## germanium (space group Fd3̄m), ordered alloy with Mg substituting for 1 of 16 Ge atoms, neutral Ge15Mg cell of symmetry F-43m, in tension along [111], other stresses relaxed
r²SCAN results
minimum Ge–Ge distance at maximum stress among atoms that are neighbors in the unstrained crystal: 2.44 angstrom
longest Ge–Ge bond length at peak stress (bonds as defined in the unstrained crystal): 2.98 angstrom
shortest Ge–Mg bond length at peak stress among bonds present in the unstrained crystal: 2.67 angstrom
max. Ge-Mg interatomic distance at max. stress (zero-strain neighbor list): 2.75 angstrom